r2SCAN+U+rVV10 run on Cu3O2(O2) (C2/c, no. 15), (100) surface finished: surface energy = 1.4 J m-2
DFT-r2SCAN run on La12CrMo11N36 (P1, no. 1) finished: density = 5.60 g/cm³, formation energy ΔEcp relative to the most competing phases = 19 meV per atom, cohesive energy Ec = 5.83 eV per atom
r2SCAN+rVV10 run on Cs4Bi2O5 (P21/m) finished: density = 5.90 g/cm³, formation energy ΔEcp relative to the most competing phases = 42 meV per atom, cohesive energy Ec = 3.53 eV per atom
DFT-r2SCAN run on HfNi15Cu14H16 (P4, no. 75) finished: density = 8.78 g/cm³, cohesive energy Ec = 3.67 eV per atom, electronic DOS g(EF) = 0.292 per eV per atom
DFT-r2SCAN run on Pd18P23S13 (P1, no. 1) finished: density = 5.16 g/cm³, formation energy ΔEcp relative to the most competing phases = 38 meV per atom, cohesive energy Ec = 3.99 eV per atom, electronic DOS g(EF) = 0.15 per eV per atom
DFT-r2SCAN run on Sc4P3 (I4/mmm, no. 139), (001) surface finished: surface energy = 0.9 J m-2
r2SCAN+rVV10 run on AgMgInTe3 (C2221) finished: shear modulus G = 13 GPa, E = 36 GPa
DFT-r2SCAN run on In2SiO5 (Pnnm, no. 58) finished: atomic volume = 14 Å3/atom
DFT-r2SCAN run on BaLaAlTiO6 (P4mm, no. 99), (101) surface finished: surface energy = 1.3 J m-2
DFT-r2SCAN run on Mn2Ir3Au2 (I4/mmm, no. 139) finished: ΔHf = -0.2 eV per atom
r2SCAN, against HSE06's band edges run on BaSi3O7 (P21/c, no. 14), interstitial hydrogen atom (H_i) finished: donor level below the CBM = 2.13 eV, depth of the deepest CTL from the closest band edge = 2.13 eV, acceptor level position above Ev = 4.57 eV, E_f(H_i⁺) at the VBM referenced to H2(g) = -2.60 eV
G0W0@r2SCAN run on rubidium tungstate (Rb2WO4) (C2/m, no. 12) finished: lowest direct Eg^QP (G0W0 from r2SCAN) = 7.45 eV, offset of the smallest direct gap above the band gap in G0W0 starting from r2SCAN = 0.16 eV